DFT results

Within DFT (PBEsol), Cu₃ZnPd₂ in P-3m1, no. 164 is found to have a volume of 12.8 Å³ per atom.
the ordered Ta₀.₅Nb₀.₅Se₄(100) surface in P422, no. 89 (film 17.7 angstroms in thickness) was studied in r2SCAN meta-GGA, where its work function equals 5.49 eV.
ordered SrHf₀.₅Ti₀.₅O₃ in I4/m, no. 87 was studied in DFT (PBE), where its volume equals 13.1 Å³ per atom.
ordered Cs₀.₅Rb₀.₅BiF₄ in P2/m, no. 10 was studied in DFT (PBEsol) (remark: doubtful), where its electron effective mass equals 1.31 electron masses.
the magnesium germanium diphosphide(010) surface in Pna2₁, no. 33 (film 4.1 angstroms in thickness) was studied in r2SCAN meta-GGA, where its electron affinity equals 4.16 eV.
As measured, undoped YTaO4 (phase not stated) has an optical gap of 5.2 eV (luminescence excitation spectrum). La substituting for Y in YTaO4 in P21 (1 in 4) was studied in HSE03, where its calculated widest gap near the Fermi level equals 4.168 eV and its calculated gap between filled and empty levels equals 4.168 eV.
When LaAs (Fm-3m) is measured, the formation enthalpy is -73 kcal/mol (NaCl structure). rock-salt lanthanum monoarsenide was studied in MACE-MPA-0 (machine-learned potential), where its formation energy equals -1.57 eV per atom.
Within r2SCAN+rVV10, Sc substituting for Ti (site 1 of 3) in WTi3Si4 in Pmm2 (1 in 12) is found to have a density of states within about 0.4 eV of the Fermi level of 0.522 states/eV per atom.